Computed values

Cd-doped InSb (F-43m, 9.0×10²⁰ cm⁻³, 6.25% of In sites substituted), ordered doping with neutral centers, lattice parameters constrained to undoped r2SCAN+rVV10 values, excluding spin-orbit coupling
functional: TASK on r²SCAN geometries
remark: not checked against measurements
band velocity at EF normalised to the undoped value after correction for band folding by the dopant array: 1
fraction of spectral weight remaining in the unfolded band at the Fermi surface (FS): 90 %
Cd-projected weight of the band at EF: 3.0 %
Fermi-surface band character from the original atom on the dopant site, before substitution: 1.3 %

solid Nb(C9H18N)4 (C9H18N has SMILES CC(C)(C)C(=[N-])C(C)(C)C), molecular crystal, space group Pnna, 4 formula units per primitive cell
functional: rev-vdW-DF2
remark: this method missed its lab check on differences between like compounds; this functional's sublimation energies depend on the pseudopotentials
magnitude of the static lattice energy (vibrations neglected): 176.4 kJ/mol
enthalpy of sublimation at 298 K, estimated as the static sublimation energy minus 2RT: 171.5 kJ/mol
intermolecular cohesive energy (molecules fixed in their crystal conformation): 179.0 kJ/mol
energy of the gas-phase optimised molecule relative to the isolated molecule in its crystal conformation: -2.6 kJ/mol

wurtzite GaN [P63mc], Ca on Ga's site next to interstitial F, in its lowest form at each charge
functional: r²SCAN
remark: not checked against measurements
relaxation volume in charge state -1 with the Fermi level at the valence band maximum: 17.7 Å^3
relaxation volume of the defect with charge -1, electron chemical potential at the CBM: 12.0 Å^3
formation energy shift per percent of tensile biaxial (001) strain, q = -1, at EF = EV: -343 meV/%
strain derivative of the defect formation energy for uniaxial stress along [100] (tensile strain positive), charge state -1, EF at the VBM, minimum over defect orientations: -128 meV/%
formation energy change per unit tensile strain under [100] uniaxial stress, highest value over orientations, q = -1, EF at the valence band maximum: -107 meV/%

second transition state in the aqueous cleavage of the Si-O bond of Si(CH3)2(OH)-OH (a cluster model of a low-k organosilicate) by water, 3 further explicit waters, in pure water, associative path; at this point: H transfer
functional: ωB97M-V/SMD//B3LYP-D4
WBI(Si–O_leaving): 0.55
intrinsic atomic orbital (IAO) charge on the Si center: 1.68 e
leaving-oxygen IAO charge: -0.76 e

amorphous GaZnO_x (Ga/Zn = 2/1), O atom (bonded to 2 Ga and 1 Zn; 2.81 Å from the defect) at an O vacancy holding one H (charge +1; as H on metal; the missing O was bonded to 2 Ga and 1 Zn; nearest metals Ga at 1.9 Å, Zn at 2.0 Å, Ga at 2.5 Å, Ga at 2.5 Å and Zn at 3.5 Å)
functional: r²SCAN
remark: such values missed their lab check; a learned potential made the glass; includes a lasting rearrangement of the glass
oxygen-17 quadrupolar coupling C_Q: 5.04 MHz
asymmetry parameter of the nuclear quadrupole interaction: 0.71

thermal ALD of Mo on Mo(111) from MoOCl4, then SiH4, doses: 10 Pa for 2 s then 100 Pa for 10 s, with 5 s purges
functional: a mean-field microkinetic model on RPBE//rev-vdW-DF2 (worse than guessing on published processes)
remark: this model missed its lab check; some by-products' volatility is assumed; etching; that may be false, as this functional puts deposition too far uphill
net Mo growth per cycle at 300 °C: -86 atoms/nm²
net Mo growth per cycle at 400 °C: -5000 atoms/nm²

reaction of Al(CH3CH(CH2)CH3)3Br* with TaBr4* to form Al(CH3CH(CH2)CH3)2Br* and Ta(CH3CH(CH2)CH3)Br4* on aluminum-terminated Al3Ta(110)
functional: harmonic transition-state theory on rev-vdW-DF2
remark: this method missed its lab check on barriers; a much lower path may exist
lg(kf/s⁻¹) at 200 °C, site-normalised, unit coverages: -7.4
lg(kf/s⁻¹) at 300 °C, site-normalised, unit coverages: -4.1
lg(kf/s⁻¹) at 400 °C, site-normalised, unit coverages: -1.7
300 °C reverse rate constant per site at unit coverages, log10(k/s⁻¹): 3.0

zinc-blende GaAs [F-43m], Na on Ga's site, net spin 1 μB at charge -1 and 0 μB at charge -2
functional: DD-r²SCAN
remark: such values missed their lab check
effective phonon energy at charge -1, -1/-2 configuration coordinate: 10 meV
Franck–Condon relaxation energy in charge state -2 after a vertical transition from charge state -1: 0.24 eV
electron–phonon coupling strength (Huang–Rhys factor) in charge state -2, from the geometry of charge state -1: 22
effective phonon energy at charge -2, -1/-2 configuration coordinate: 10 meV
PL FWHM (0 K, electron capture, initial charge -1): 0.11 eV

amorphous GaZnO_x (Ga/Zn = 5/1), Ga atom (bonded to 5 O; 3.93 Å from the defect) at an O vacancy (charge +2; the missing O was bonded to 3 Ga; nearest metals Ga at 1.8 Å, Ga at 1.9 Å, Ga at 2.6 Å, Ga at 3.2 Å and Ga at 3.3 Å)
functional: r²SCAN
remark: such values missed their lab check; a learned potential made the glass; includes a lasting rearrangement of the glass
NQCC C_Q for Ga-71: -17.5 MHz
asymmetry parameter of the nuclear quadrupole interaction: 0.35

m-ZrO2, Hf substitutional on Zr neighboring a Ga substitutional on Zr, net charge -1 e
functional: r²SCAN
remark: such values missed their lab check, which had only other elements
Zr 3d XPS binding energy shift from the pristine host (initial-state approximation, one atom 3.2 Å away from the defect center): -0.22 eV
Zr 3d XPS binding energy shift from the pristine host (initial-state approximation, one atom 3.3 Å away from the defect center): -0.22 eV
Zr 3d XPS binding energy shift from the pristine host (initial-state approximation, one atom 4.6 Å away from the defect center): -0.34 eV
Zr 3d XPS binding energy shift from the pristine host (initial-state approximation, one atom 5.2 Å away from the defect center): -0.31 eV

initially bare α-MoO3(010), after adsorbing 7.0 HF per nm², 1.29 nm² cell
functional: r²SCAN+rVV10
remark: a rebuilt layer, which a real surface needn't reach; from a provisional projection; the slab may be too thin
mean H-O ICOHP for added H bonded to 1 O: -8.97 eV

zinc-blende GeSi [#216], Ir substitutional on Ge, ordered host, 1×10²⁰ defects per cm³ in charge state 0, spin 2S = 1
functional: HSE06 (partly with r²SCAN force constants) + T-matrix and Boltzmann transport
remark: the same calculation in r2SCAN missed its lab check; leaves out scattering by the defect's spin or reorientation; from a small supercell, whose images affect the defect strongly; the real, disordered material conducts heat much less well
decrease in the lattice contribution to the thermal conductivity at room temperature: 78 %
defect-induced thermal resistivity at room temperature: 27 m K/kW